1. clean (111) surface of copper, surface Cu atom (bonded to 9 Cu, and to Al of the adsorbate; level with the adsorbate-free surface's top heavy atom) beside reacted AlH3(NEtMe2) (split into C4H13AlN (on Cu) and H (on Cu)), adsorbed at an areal density of 1.14/nm²: r²SCAN ΔSCF on r²SCAN+rVV10 geometries (remark: its lab check passed, but had no case like this; other products may be lower) Cu 2p3/2 binding energy (referenced to the Fermi level, calibrated to one measured line) 932.66 eV, XPS chemical shift of Cu 2p3/2 from the substrate component -0.14 eV, initial-state component of the Cu 2p3/2 binding energy shift with respect to the substrate line -0.29 eV, ΔBE_final(Cu 2p3/2) vs. substrate peak 0.15 eV